Crystal  System  Method  Remark  Initial-state O 1s core-level binding energy shift relative to the O average in the defect-free film [eV]  ΔEB(O 1s, initial state) with respect to the same site in the defect-free cell [eV]
In-Ga-Zn oxide (amorphous, 1:2:1 metal atomic ratio)  O atom (bonded to 2 Ga and 1 Zn; 3.36 Å from the defect) at an O vacancy holding one H (charge -1; as H on metal; the missing O was bonded to 1 In, 1 Ga and 1 Zn; nearest metals Ga at 1.6 Å, Zn at 1.7 Å, In at 2.5 Å, Zn at 3.2 Å and Ga at 3.2 Å)  r²SCAN  not checked against measurements; a learned potential made the glass; metals trap two of the electrons, and in HSE06 such forms are almost never as stable as charge +1; without the cell's charged background, about 0.2 eV higher per unit of positive charge; with the core hole its sign may differ  0.13  0.08
a-GaZnO (Ga:Zn = 1:2)  O atom (bonded to 1 Ga and 2 Zn; 3.38 Å from the defect) at interstitial H (charge -1; as H on metal; nearest metals Zn at 1.7 Å, Zn at 1.7 Å, Zn at 2.6 Å, Ga at 2.7 Å and Zn at 2.7 Å)  r²SCAN  not checked against measurements; a learned potential made the glass; usually not the lowest form at this charge; without the cell's charged background, about 0.2 eV higher per unit of positive charge; with the core hole its sign may differ  -0.16  0.17